Within SevenNet-0 (machine-learned potential), MgPd<sub>2</sub>Ag (#123) (remark: doubtful: it relaxed to a cell whose proportions differ from the given one's by over 8%) is found to have a lowest optical-branch frequency at the BZ center (negative for an imaginary mode) of 94.73 cm⁻¹.

Within optB88-vdW, Cs<sub>3</sub>TaSe<sub>2</sub>Po<sub>2</sub> (#42) is found to have a lowest optical-branch frequency at the BZ center (negative for an imaginary mode) of 24.72 cm⁻¹.